rev-vdW-DF2//r2SCAN+rVV10 gives a neutral Sb atom on Si's site in clean P-terminated Si(001)-2×1 (cell area 2.36 nm²) (remark: r2SCAN+rVV10 missed its lab check; a carrier lies partly on the slab's underside; a state is metallic, and so sensitive to the k-mesh; includes a rearrangement of the surface) a segregation energy from the ninth atomic layer to the third atomic layer (under a dimer row), negative if favorable of 0.18 eV. RPBE//r2SCAN+rVV10 predicts that a neutral Te atom on Si's site in H-covered Si(001)-2×1, strained by −3.0% in its plane (2.22 nm² cell) (remark: r2SCAN+rVV10 missed its lab check; includes a rearrangement of the surface) has a segregation energy from the ninth to the third atomic layer (under a dimer row), negative if favourable of -0.34 eV.